First-principles data

Calculations on a Zn atom (bonded to 4 O; 3.43 Å from the defect) at an O vacancy holding one H (charge -1; as H on metal; the missing O was bonded to 3 Ga; nearest metals Ga at 1.7 Å, Ga at 1.8 Å, Ga at 2.2 Å, Zn at 2.9 Å and Ga at 3.1 Å) in amorphous Ga-Zn-O with Ga:Zn = 2:1 with LAK on r2SCAN geometries (remark: such values missed their lab check; a learned potential made the glass; metals trap two of the electrons) yield a ⁶⁷Zn NQCC (C_Q) of 23.1 MHz. Calculations on the gas-phase oxidative addition Rh(EtCp)(CO) + HI → RhH(EtCp)I(CO) with ωB97X-D3(BJ) yield a change in entropy from reactants to products at 298 K and 1 bar of -162.4 J/(mol K) and a change in zero-point energy on reaction of 15.2 kJ/mol. Calculations on the reaction Rh(CH2CHCH2)3(g) + AlH(CH3)2(g) → RhAl(s) + 11/3 CH3CHCH2(g) with ωB97M(2) with measured sublimation enthalpies and rev-vdW-DF2's formation energy of the solid (remark: the same calculation in ωB97M-V missed its lab check) yield a 298 K reaction enthalpy of -3.69 eV. Calculations on the gas-phase protolysis Ta((CH3)3CN)(N(CH3)2)3 + (CH3)2NNH2 → Ta(CH3N(CH3)NH)((CH3)3CN)(N(CH3)2)2 + HN(CH3)2 with ωB97M-V//ωB97X-D3(BJ) (remark: this method missed its lab check on transition metals' reaction enthalpies) yield a molar reaction enthalpy ΔrH at T = 298 K of -37.6 kJ/mol, a ΔrG(100 °C, 1 bar) of -30.6 kJ/mol, a ΔrG(200 °C, 1 bar) of -29.0 kJ/mol, a ΔrG(300 °C, 1 bar) of -27.6 kJ/mol and a ΔrG(400 °C, 1 bar) of -26.2 kJ/mol. With HSE06 ΔSCF on r2SCAN+rVV10 geometries, we obtain for a Si atom (in SiH3; bonded to 3 H, and to Si of the surface) of the adsorbed product of the step Si-H* + SiH3(NiPr2) → Si-SiH3* + HNiPr2 on H–Si(110) (one Si–H bond per top-layer atom) (areal coverage of 0.80 per square nanometer) (remark: not checked against measurements; the product may have lower forms) a ΔBE(Si 2p3/2) vs. Si bonded to 3 H and N in SiH3(NiPr2)(g) of -1.69 eV. Calculations on an O atom (bonded to 1 In, 1 Ga and 1 Zn; 3.48 Å from the defect) at interstitial H (charge +1; as a hydroxyl; nearest metals Zn at 2.3 Å, Zn at 2.4 Å, Ga at 2.8 Å, Zn at 3.1 Å and Ga at 3.2 Å) in non-crystalline In–Ga–Zn oxide with [In]:[Ga]:[Zn] = 1:1:2 with HSE06 on r2SCAN geometries (remark: such values missed their lab check; a learned potential made the glass) yield a ¹⁷O quadrupole coupling constant (C_Q) of 5.13 MHz. With r2SCAN molecular dynamics, we obtain for the recoil ejection of HfBr from the surface of m-HfO2(-111) (bare, then O exchanged for 2 Br, 0.8/nm²) (single trajectory, E_recoil = 20.61 eV, HfBr with its bridging ligands kicked collectively along the outward normal, 6 Hf–O + 1 Br–Hf bonds to the surface, Hf depth 2.67 Å below the top atom, cell area 1.31 nm², 0 K, leaving fragment = kicked atoms + ligands still attached − any lost) a rise of the leaving fragment at t = 14.54 fs of 0.56 Å, a rise of the leaving fragment at t = 29.54 fs of 1.09 Å, a rise of the leaving fragment at t = 43.29 fs of 1.53 Å, a rise of the leaving fragment at t = 60.76 fs of 2.04 Å, a rise of the leaving fragment at t = 78.48 fs of 2.52 Å and a rise of the leaving fragment at t = 99.48 fs of 3.05 Å. With r2SCAN+rVV10//rev-vdW-DF2, we obtain for the reaction 1/2 [ScCl3]2(g) + 5/2 SiH2I2(g) → ScSi(s) + 3/2 SiCl2(g) + 5/2 H2(g) + 5 I(g) (remark: this method missed its lab check, putting depositions too far uphill) a ΔEel for the reaction of 12.73 eV, a reaction free energy at 200 °C with each gas at 1 bar of 9.58 eV, a reaction free energy at 300 °C with each gas at 1 bar of 8.95 eV and a reaction free energy at 400 °C with each gas at 1 bar of 8.32 eV. Calculations on CCHCHCCHC/MoSi2(110) (tetragonal phase, Mo/Si-terminated) with RPBE//rev-vdW-DF2 (remark: the same calculation in rev-vdW-DF2 missed its lab check) yield a reaction energy of formation from gaseous CH4 and gaseous H2 of 8.25 eV. Calculations on a C atom (in C7H13N2Ti; bonded to 3 H and N; one of 2 alike) of the adsorbed product of the step N-Ti(C5H5)(NMe2)2* + NH3 → N-Ti(C5H5)(NH2)(NMe2)* + HNMe2 (earlier: TiCp(NMe2)3 binds at N-H and loses NMe2 as HNMe2) on TiN(111) with a complete NH monolayer at the would-be N positions (areal coverage of 1.08 per square nanometer) with r2SCAN on r2SCAN+rVV10 geometries (remark: an idealized termination; the product may have lower forms; the hole is probably overscreened in this small cell) yield a final-state Bader charge of C, including the core-hole charge of -0.77 e and an adsorbate Bader electron gain in the core-hole state (overstates charge transfer) of 0.58. With ωB97M-V//r2SCAN+rVV10, we obtain for SiMe3Cl adsorbed on bare α-Al2O3(1-102) (coverage 0.82 per nm², reacted: split into SiC3H9 (on O) and Cl (on Al), 1 Si-Cl bond opened) (remark: not checked against measurements; other products may be lower) an energy change on reactive adsorption of the gas-phase molecule (negative if exothermic) of -1.77 eV. Calculations on an In atom (bonded to 6 O; 3.61 Å from the defect) at an O vacancy with two H 4.1 and 4.2 Å away (charge 0; as two H on metals; the missing O was bonded to 4 In; the metals nearest to the vacant site are In at 2.3 Å, In at 2.6 Å, In at 2.6 Å, In at 2.8 Å and Zn at 3.0 Å) in amorphous In-Zn oxide (In:Zn = 1:2) with r2SCAN meta-GGA (remark: such values missed their lab check, which had only other elements; a learned potential made the glass) yield a nuclear quadrupole interaction constant C_Q(¹¹⁵In) of -222 MHz and an electric field gradient asymmetry parameter of 0.64. With DD-PBE0, we obtain for amorphous indium gallium oxide (In:Ga = 3:1 in atomic ratio) with interstitial fluorine (remark: a learned potential made the glass; not checked against measurements; a lower hop is often missed; one hop doesn't show how mobile it is) a standard deviation across sites of the lowest single-hop activation energy of F, charge -1 of 0.44 eV. With ωB97M-V/SMD//B3LYP-D4, we obtain for the third transition state in the aqueous oxidation of the Ga-P bond of Ga(OH)2(H2O)-PH2 (a cluster model of GaP) by H2O2 (no further explicit waters, etchant at 1 mol/L, multistep oxidation; at this point: P-O forms, Ga-P breaks, O-O breaks and H transfer) (remark: probably too high, as this functional overestimates saddles with a long O-O bond) a Ga(central)–P(leaving) Wiberg index of 0.20, a net atomic charge of the gallium centre from intrinsic atomic orbitals of 1.32 e and an intrinsic atomic orbital (IAO) charge of the departing phosphorus of 0.36 e. With HSE06 hybrid DFT, we obtain for Al on Si's site next to Ti on Hf's site in HfSiO4 (space group I41/amd) (charge 0, spin 1/2, about Cs symmetry, nucleus: Si with 4 O at 1.63 Å, 3.19 Å from the atom with the most spin) a net unpaired spin inside the atomic Voronoi polyhedron of -0.001 electrons. Calculations on Ruddlesden-Popper Sr5Ti4O13 with 2 Ca for Sr in 2 formula units (lowest arrangement found, stress-free, space group Cc, the ideal Ruddlesden-Popper cell's axes a ≤ b) with PBEsol on r2SCAN+rVV10 geometries (remark: not checked against measurements) yield an average titanium Born charge along a of 7.04 e, a mean Born effective charge Z*bb of Ti of 7.04 e, a Born effective charge along c averaged over all Ti ions of 6.38 e, an average oxygen Born charge along a of -3.12 e, a mean Born effective charge Z*bb of O of -3.12 e and a Born effective charge along c averaged over all O ions of -2.98 e. With DFT (PBEsol), we obtain for an In monomer on Ag(100) (remark: the same calculation in r2SCAN+rVV10 missed its lab check on barriers) a hopping diffusion barrier E_hop along the lowest-barrier direction of 0.353 eV and a surface exchange barrier of 0.633 eV. With rev-vdW-DF2, we obtain for the splitting of surface-bound SiH2I2 into adsorbed SiH2I and one iodine adatom on the silicon-terminated (111) face of CoSi2 precovered with 5.4 cobalt atoms per square nanometer (A = 1.12 nm²) (remark: not checked against measurements; an adsorbed state may be short-lived; it may split as it lands) a reaction energy E_rxn, non-interacting separate adsorbates of -1.40 eV. With HSE06 ΔSCF on r2SCAN+rVV10 geometries, we obtain for a surface O atom (bonded to 2 Ga, and to Ga of the adsorbate; 0.3 Å above the adsorbate-free surface's top heavy atom) beside reacted GaMe3 (split into C2H6Ga (on O) and CH3 (on Ga)) on bare β-Ga2O3(010) (coverage 0.73 per nm²) (remark: its lab check passed, but had no case like this; the surface is metastable, as it has a lower form; other products may be lower) an O 1s binding energy (referenced to the vacuum level of the adsorbate-free surface, calibrated to one measured line) of 537.23 eV and a XPS chemical shift of O 1s from the substrate component of 0.94 eV. With B2GP-PLYP-D3(BJ)//ωB97X-D3(BJ), we obtain for the gas-phase ion-pair formation e⁻ + BBr3(NHMe2) → BBr2(NHMe2)⁺ + Br⁻ + e⁻ (remark: not checked against measurements) a reaction threshold energy from thermochemistry at 0 K of 6.13 eV. Calculations on the H3PO4-assisted hydrolysis of the Si–Si bond in the silicon cluster model Si(SiH3)3-SiH3 in aqueous solution (3 additional explicit water molecules, 1 M etchant, associative mechanism) with r2SCAN-D4/SMD//B3LYP-D4 (remark: this method missed its lab check) yield a ΔG‡ at 25 °C (maximum rise in G from the reactants or any prior minimum) of 164.9 kJ/mol and a log10(k_Eyring/s⁻¹) per bond at 25 °C with 1 mol/L etchant of -16.1. With CCSD(T) with a fixed core hole on r2SCAN+rVV10 geometries, we obtain for a C atom (bonded to 3 H and C) of gaseous ethanethiol (EtSH) (single molecule in vacuum) a C 1s binding energy shift relative to C bonded to 4 H in gas-phase CH4 of 0.05 eV. Calculations on an O atom (bonded to 3 Ga; 3.08 Å from the defect) at an O vacancy (charge 0; the missing O was bonded to 3 Ga; nearest metals Ga at 1.5 Å, Ga at 1.5 Å, Ga at 2.4 Å, Ga at 2.9 Å and Ga at 3.3 Å) in amorphous Ga-Zn-O with Ga:Zn = 5:1 with LAK on r2SCAN geometries (remark: such values missed their lab check; a learned potential made the glass) yield a ¹⁷O quadrupole coupling constant (C_Q) of 4.60 MHz. With LAK on r2SCAN geometries, we obtain for a Ga atom (with a share of the trapped electrons; neighbours O at 1.91, 1.93 and 1.94 Å; nearest metal Zn at 2.54 Å; 1.44 Å from the defect) at an O vacancy with one H 2.1 Å away (charge -1; as H on metal; the missing O was bonded to 1 Ga and 2 Zn; the metals nearest to the vacant site are Ga at 1.4 Å, Zn at 1.7 Å, Zn at 1.7 Å, Zn at 2.9 Å and Ga at 3.2 Å) in amorphous Ga-Zn-O with Ga:Zn = 1:5 (remark: such values missed their lab check; a learned potential made the glass; metals trap two of the electrons, and in HSE06 such forms are almost never as stable as charge +1) a C_Q (e²qQ/h) of ⁷¹Ga of -22.5 MHz and an electric field gradient asymmetry parameter of 0.32. Calculations on an O atom (bonded to 3 Al at 1.80 to 1.95 Å; 4.8 Å from the defect's centre; 4.0 Å into the amorphous Al2O3 from the interface at the C face (000-1) of 4H-SiC) at an O vacancy (charge -1; spin moment 1 μB; 1.8 Å into the amorphous Al2O3 from the interface at the C face (000-1) of 4H-SiC) in a stack of Al2O3 film on (0001)-oriented 4H-SiC with PBEsol ΔSCF on HSE06 geometries (remark: atoms' shifts narrowly missed their lab check; one small model of the interface) yield an initial-state contribution to the O 1s core-level shift relative to the same atom without the defect of -0.19 eV and a core-hole screening contribution to the O 1s shift with respect to the same atom in the absence of the defect of 0.02 eV. Calculations on a Ga atom (bonded to 5 O; 2.67 Å from the defect) at interstitial H (charge -1; as a hydroxyl; nearest metals Zn at 2.6 Å, Ga at 2.7 Å, In at 2.7 Å, In at 2.7 Å and Zn at 3.1 Å) in non-crystalline In–Ga–Zn oxide with [In]:[Ga]:[Zn] = 2:1:1 with LAK on r2SCAN geometries (remark: such values missed their lab check; a learned potential made the glass; it may ionize in a larger cell; metals trap two of the electrons, and in HSE06 such forms are almost never as stable as charge +1) yield a C_Q (e²qQ/h) of ⁷¹Ga of 14.7 MHz. With BEEF-vdW on rev-vdW-DF2 geometries, we obtain for an ordered monolayer of the carboxylic acid C19H38O2 (R-COOH → RCOO* + ½ H2, R = octadecyl) on adsorbate-free Pd(111) surface (remark: not checked against measurements; r2SCAN+rVV10's magnetism here may be an artefact; a small difference, which magnifies errors) a ΔE per added molecule (3.81 → 4.36 molecules/nm², ΔE < 0 favorable) of -0.5 eV and a ΔE per added molecule (4.36 → 5.09 molecules/nm², ΔE < 0 favorable) of 0.7 eV. With r2SCAN on r2SCAN+rVV10 geometries, we obtain for intact adsorbed GaI3 on SiO2(101) (α-cristobalite, single SiOH: 4.9 nm⁻²) (areal coverage of 0.61 per square nanometer) a change in vacuum level on adsorption (after minus before) of 0.30 eV. With RPBE on r2SCAN geometries, we obtain for Mo on Pt's site at the coherent twin boundary on (111) in Pt (space group Fm-3m, No. 225) (remark: not checked against measurements; the reference site may not be converged) a segregation energy at the site closest to the fault plane (negative = bound) of -0.055 eV. With r2SCAN-D4//ωB97X-D3(BJ), we obtain for the gas-phase protolysis NiCp2 + CH3CH2OH → Ni(CH3CH2O)Cp + CpH (remark: the same calculation in ωB97M-V missed its lab check on activation energies; the saddle lies below the separated products) a Δ‡H at 298 K (triplet PES, referenced to separated reactants) of 77.7 kJ/mol. Calculations on an Ir dopant on an In site (Ir_In) in zinc-blende InSb (Δμi = 0 for all elements, relative to the elemental phases) with r2SCAN+rVV10 with HSE06 band edges (remark: an unsure finite-size correction; not checked against measurements) yield an energy of defect formation with the Fermi level at the gap centre of 1.99 eV and a stable charge state q at midgap EF of 1 e. Calculations on substitutional platinum on an ruthenium site in a-Ru37Ta37N26 (averaged over sites) with PBEsol on r2SCAN geometries (remark: not checked against measurements; a learned potential made the glass; only 2 sites gave a value; sites were chosen for an easy hop of the host's atom) yield an Em (hop into adjacent Ru vacancy) of 1.09 eV.